r2SCAN on HSE06 geometries gives Ir substituting for Si in 4H-SiC (P63mc) (4H host, spin-1 center with charge -1 at the hexagonal silicon site, roughly Cs symmetric) (remark: the ground state is unsure) a combined contribution of all carbon atoms to the net spin magnetisation of 0.79 electrons, a combined contribution of all iridium atoms to the net spin magnetisation of 0.79 electrons and a combined contribution of all silicon atoms to the net spin magnetisation of 0.42 electrons.